Computed values

Q: What does vdW-DF-cx give for Ga5N2PAs2 (R3m)?
A: The near-Fermi-level density of states (DOS, window half-width ≈ 0.2 eV) is 0.060 states/eV per atom.

Task: estimate the PBEsol result for CaPtFeGe2 (I-4m2) (on the lattice of CaCuFeGe2).
Answer: near-Fermi-level density of states (DOS, window half-width ≈ 0.2 eV) 0.464 states/eV per atom

Q: What does LDA give for Re2SSeTe2 (P3m1)?
A: The near-Fermi-level density of states (DOS, window half-width ≈ 0.2 eV) is 0.888 states/eV per atom.

Q: What does HSE06 give for CoSr2Ge (R3m) (-2% uniaxial strain along [0001])?
A: The near-Fermi-level density of states (DOS, window half-width ≈ 0.2 eV) is 0.810 states/eV per atom.

Task: estimate the OFR2 result for Nb4CrOsB4 (P4/m).
Answer: near-Fermi-level density of states (DOS, window half-width ≈ 0.2 eV) 0.474 states/eV per atom

Task: estimate the r2SCAN+rVV10 result for Ni2RhW (I4/mmm).
Answer: near-Fermi-level density of states (DOS, window half-width ≈ 0.2 eV) 0.680 states/eV per atom and Fermi-surface average of v_F 3.439 10⁵ m/s

Experiment gives unstrained GaFe3 (Fm-3m) an ordered moment of 1.5 μB (for Fe, 298 K, site A).
Task: estimate the MN15-L result for L12 GaFe3 (-2.25% uniaxial strain along [111], other dimensions held).
Answer: near-Fermi-level density of states (DOS, window half-width ≈ 0.2 eV) 0.548 states/eV per atom, Fermi-surface average of v_F 3.715 10⁵ m/s, spin polarization around the Fermi energy -41.77 % and highest spin magnetic moment among all atomic sites 2.682 Bohr magnetons

Task: estimate the r2SCAN+rVV10 result for SnCuNi2 (P4/mmm).
Answer: near-Fermi-level density of states (DOS, window half-width ≈ 0.2 eV) 0.494 states/eV per atom and Fermi-surface average of v_F 5.110 10⁵ m/s

Task: estimate the MS1 result for Sn4Pd (Ccce) (+3% uniaxial strain along [100]).
Answer: near-Fermi-level density of states (DOS, window half-width ≈ 0.2 eV) 0.387 states/eV per atom

Task: estimate the WC result for VTiGe (I4/mmm) (+6.75% shear strain between [100] and [001]).
Answer: near-Fermi-level density of states (DOS, window half-width ≈ 0.2 eV) 0.610 states/eV per atom

Task: estimate the PBEsol result for PdCo2AsTe (P21/m).
Answer: near-Fermi-level density of states (DOS, window half-width ≈ 0.2 eV) 0.465 states/eV per atom

Task: estimate the r2SCAN+SOC result for Ni2CaSb2 (I4/mmm) (on the lattice of SrNi2Sb2).
Answer: near-Fermi-level density of states (DOS, window half-width ≈ 0.2 eV) 0.466 states/eV per atom

Q: What does HSE06 give for 4H-elemental silver (P63/mmc)?
A: The near-Fermi-level density of states (DOS, window half-width ≈ 0.2 eV) is 0.240 states/eV per atom and the Fermi-surface average of v_F is 15.78 10⁵ m/s.

Q: What does r2SCAN+rVV10 give for palladosilicide (dipalladium silicide)?
A: The near-Fermi-level density of states (DOS, window half-width ≈ 0.2 eV) is 0.198 states/eV per atom.

Task: estimate the r²SCAN result for C40 TaSi2 (P6422) (+2% uniaxial strain along [11-20], other dimensions held).
Answer: near-Fermi-level density of states (DOS, window half-width ≈ 0.2 eV) 0.323 states/eV per atom, E_strain 6.631 meV per atom and longitudinal stress in uniaxial tension (+) or compression (−) 7.205 GPa

Task: estimate the r²SCAN result for VPbS3 (Cmc21) (on the lattice of BaVS3).
Answer: near-Fermi-level density of states (DOS, window half-width ≈ 0.2 eV) 0.191 states/eV per atom, spin polarization around the Fermi energy 85.29 % and highest spin magnetic moment among all atomic sites 1.085 Bohr magnetons